Calculated properties

Se4 Si3 (#55), uniaxial strain ∥ [010]: +1.6%
functional: vdW-DF3-opt1
strain-induced change in total energy: 0.190 meV/atom
σ (uniaxial, tension positive): 0.556 GPa

BaSrF2 (R-3m), +3% biaxial strain in the (0001) plane
functional: hybrid DFT (HSE06)
strain-induced change in total energy: 10.05 meV/atom
average in-plane stress (tensile positive): 1.800 GPa

Cl1 F6 K1 (#148), uniaxial strain ∥ [112̄0]: +0.75%
functional: DFT (LDA)
strain-induced change in total energy: 0.101 meV/atom
σ (uniaxial, tension positive): 0.319 GPa

CaO₂ (calcium dioxide) (#15), uniaxial strain ∥ [010]: +3%
functional: r2SCAN+D4
strain-induced change in total energy: 4.513 meV/atom
σ (uniaxial, tension positive): 3.937 GPa

Br1 Ca4 Cl1 H6 (#12), +1.5% biaxial strain in (010), no Poisson relaxation
functional: DFT (r2SCAN)
strain-induced change in total energy: 2.065 meV/atom
average in-plane stress (tensile positive): 1.460 GPa

Hf1 Pt3 S8 (#164), -3% (0001) biaxial strain
functional: rVV10
strain-induced change in total energy: 22.30 meV/atom
average in-plane stress (tensile positive): -5.978 GPa

tialite (dialuminium titanium pentaoxide), uniaxial strain ∥ [001]: -1%
functional: PET-OMAD-S+D3(BJ) (machine-learned potential)
strain-induced change in total energy: 0.806 meV/atom
σ (uniaxial, tension positive): -2.638 GPa

Sc3Al2N5 (R-3m), +3% biaxial strain in the (0001) plane, other dimensions held
functional: CHGNet 0.3.0+D3(BJ) (machine-learned potential)
strain-induced change in total energy: 22.73 meV/atom
average in-plane stress (tensile positive): 12.05 GPa

2H delafossite silver aluminium oxide, sheared by +1.12% between the [112̄0] and [0001] axes
functional: OFR2
strain-induced change in total energy: 0.097 meV/atom
shear stress component: 0.194 GPa

Br4 I2 Nb1 O2 Ta1 (#8), ε = +1.6% along [001], all other strain components zero
functional: rVV10
strain-induced change in total energy: 0.610 meV/atom
σ (uniaxial, tension positive): 0.418 GPa

alpha-calcium difluoride, ε = +1.5% along [110], all other strain components zero
functional: PET-OMat-S (machine-learned potential)
strain-induced change in total energy: 1.247 meV/atom
σ (uniaxial, tension positive): 1.845 GPa

Ag2Cu2TiTe4 (I-42m), -1.5% biaxial strain in the (001) plane
functional: DFT (r2SCAN)
strain-induced change in total energy: 2.346 meV/atom
average in-plane stress (tensile positive): -0.958 GPa